Simulation summary

Calculations on the surface step Ru(acac)2(CO)2* → Ru(acac)2(CO)* + CO* on a slab of Ru(0001) carrying 13.2 preadsorbed Al atoms per nm² (1.59 nm² cell, acac: acetylacetonate) with rev-vdW-DF2 (remark: the barrier may be far too high, as the path may not begin at the reactant's lowest pose; the surface itself rearranges; the search may have missed a lower arrangement of the layer) yield a stretched Ru-C bond length in the TS geometry (bond breaking) of 2.62 Å, an imaginary frequency of the transition state (magnitude, rigid slab) of 136 1/cm, a net atomic Bader charges summed over the adsorbate in the transition state of -4.83 e and a zero-point energy correction to the forward activation energy of -0.04 eV.